Within r²SCAN+rVV10, the etch step (*N)2SiCl2 + HCl(g) → (*N)SiCl3 + *NH (HCl breaking the Si-N back bond; once the site has reacted with 1 HCl; the site also has a dative bond to *NH2) on β-Si3N4(0001) with 6.0 Cl and 6.0 NH per nm² (1.50 nm² cell) (remark: this method missed its lab check on barriers; a barrierless path may exist; a higher saddle may lie on the way; includes the relief of any strain from the step before; other bonds change too; the saddle covers only a later part of the step; the saddle covers only part of the step) is found to have a backward barrier of 3.44 eV.